Within r2SCAN, monoclinic MgZn₃O₄ in Cm is found to have a gap slope with pressure of 15.0 meV/GPa, a calculated gap slope with log volume of -2.15 eV, a calculated least direct gap slope with log volume of -2.15 eV and a hydrostatic bulk modulus of 143 GPa.